Task: estimate the LAK result for Li8O2Br3Cl [Amm2] (remark: doubtful: it includes the strain energy of another functional's geometry).
Answer: mixing enthalpy with respect to I4/mmm Li4OBr2 and I4/mmm Li4OCl2 3.781 meV/atom

Task: estimate the r²SCAN result for Li8O2BrCl3 [Amm2].
Answer: mixing enthalpy with respect to I4/mmm Li4OBr2 and I4/mmm Li4OCl2 3.718 meV/atom